DFT results

Compound, Symmetry, System, Theory, Remark, Result
gas-phase reaction AlEt2Cl + H2O → AlEtCl(OH) + C2H6, -, -, r²SCAN-D4//PBE0-D3(BJ), not checked against measurements, ΔH(298 K) of reaction -150.0 kJ mol⁻¹
Ni(111) slab with adsorbed atomic B, -, -, RPBE//rev-vdW-DF2, the same calculation in rev-vdW-DF2 missed its lab check, E_form using BH3 gas and H2 gas as references -0.24 eV
cubic BAs, F-43m, "Si on As's site, charge -1, no free-carrier scattering, 1e20 defects/cm³", r²SCAN + T-matrix and Boltzmann transport, this method missed its lab check on dopants that give free carriers, ⟨τ_ph-def⁻¹⟩ at 1.5 THz (mass difference only) 0.083 ns⁻¹; ⟨τ_ph-def⁻¹⟩ at 2 THz (mass difference only) 0.26 ns⁻¹; ⟨τ_ph-def⁻¹⟩ at 3 THz (mass difference only) 1.3 ns⁻¹; ⟨τ_ph-def⁻¹⟩ at 4 THz (mass difference only) 4.9 ns⁻¹; ⟨τ_ph-def⁻¹⟩ at 6 THz (mass difference only) 33 ns⁻¹; ⟨τ_ph-def⁻¹⟩ at 8 THz (mass difference only) 53 ns⁻¹
AlHBr2 adsorbed on the (110) facet of Al3Ta with Al as the terminating layer, -, -, rev-vdW-DF2, this method missed its lab check, "chemisorption or physisorption energy (negative if bound) -2.34 eV; ΔE_f (vs. Al(s), HBr(g), H2(g)) -3.99 eV"
"In-Ga-Zn oxide (amorphous, 1:3:6 metal atomic ratio)", -, "O atom (bonded to 1 In, 1 Ga and 1 Zn; 2.86 Å from the defect) at an O vacancy holding one H (charge -1; as H on metal; the missing O was bonded to 1 Ga and 3 Zn; nearest metals Ga at 1.7 Å, Zn at 2.0 Å, Zn at 2.7 Å, Zn at 3.1 Å and Zn at 3.2 Å)", LAK on r²SCAN geometries, "such values missed their lab check; a learned potential made the glass; it may ionize in a larger cell; metals trap two of the electrons, and in HSE06 such forms are almost never as stable as charge +1", ¹⁷O quadrupole coupling constant (C_Q) 5.05 MHz
a-InGaZnO4, -, "O atom (bonded to 3 In and 1 Ga; 3.37 Å from the defect) at an O vacancy holding one H (charge +1; as H on metal; the missing O was bonded to 3 In and 1 Ga; nearest metals In at 2.1 Å, In at 2.2 Å, Ga at 2.3 Å, In at 2.3 Å and Ga at 3.3 Å)", HSE06 on r²SCAN geometries, such values missed their lab check; a learned potential made the glass, ¹⁷O quadrupole coupling constant (C_Q) -2.12 MHz
gas-phase dissociation HfCl4(NMe3)⁺ (in loosely held pieces) → HfCl3(NMe3) + Cl⁺, -, -, ωB97M-V//ωB97X-D3(BJ), not checked against measurements, dissociation energy at 0 K 9.59 eV
the gas-phase dissociative ionization e⁻ + nBuOH → CH3CH2CH2CHOH⁺ + H + 2 e⁻, -, parent molecule: 1-butanol, r²SCAN-D4//ωB97X-D3(BJ), -, thermodynamic threshold (T = 0 K) 10.30 eV
wz-AlN with a cation-site Sc concentration of 33.3%, -, "(0001) film at +1% biaxial strain, one quasi-random Al32Sc16N48 cell", DFT (PBEsol), not checked against measurements, longitudinal acoustic velocity along c (open circuit) 8.31 km/s
gas-phase dissociative electron attachment e⁻ + 1-C4F8 → CF2CFCF2CF2 + F⁻, -, parent molecule: octafluoro-1-butene, PBE0-D3(BJ)//ωB97X-D3(BJ), not checked against measurements, thermodynamic threshold (T = 0 K) 1.95 eV
platinum (Pt), "Fm-3m, no. 225", vanadium replacing platinum at the intrinsic stacking fault on the (111) plane, DFT (r2SCAN), -, "net atomic charge of V from Bader analysis, site nearest the fault plane 1.48 e; nearest-neighbour distance of V at the site closest to the fault plane 2.729 angstrom; net atomic charge of V from Bader analysis, far from the fault 1.48 e; shortest interatomic distance to V at a site far from the fault 2.72 angstrom; relaxation volume far from the fault -2.5 Å3"
Hf0.5Zr0.5O2/SiO2 on Si(001), -, Si atom (bonded to 4 O at 1.60 to 1.68 Å; 2.6 Å into the amorphous SiO2 from the SiO2/Hf0.5Zr0.5O2 interface nearest the channel's lower face) in a stack, r²SCAN ΔSCF on HSE06 geometries, atoms' shifts narrowly missed their lab check; one small model of the interface; the frozen core made Si's shifts 12% too large in test molecules; includes this model's interface dipole, Si 2p BE shift (reference: mean Si⁰ peak position inside the Si layer) 4.70 eV